r²SCAN+rVV10 predicts that KVN2 (C2/c) has a net magnetic moment μ of 0.00 μB/atom. r²SCAN+U gives Cs₄VMo₃(SO₄)₈ (P3̄) (remark: the magnetic order is undecided) a net magnetic moment μ of 0.23 μB/atom. optB86b-vdW predicts that Lu₃O₃(OH)Se (R3̄m) has a net magnetic moment μ of 0.00 μB/atom. r²SCAN predicts that lithium copper aluminum sulfide (Li₃Cu₂Al₅S₁₀) (Pna2₁) has a net magnetic moment μ of 0.00 μB/atom.